formula	symmetry	method	result
TlCuHgSe2	P2/c	r2SCAN+rVV10	mean Bader effective charge QB of Tl 0.58 e; mean Bader effective charge QB of Cu 0.32 e; mean Bader effective charge QB of Hg 0.34 e; mean Bader effective charge QB of Se -0.62 e
Sr3YPt8	R3m	r²SCAN	mean Bader effective charge QB of Sr 1.36 e; mean Bader effective charge QB of Y 1.82 e; mean Bader effective charge QB of Pt -0.74 e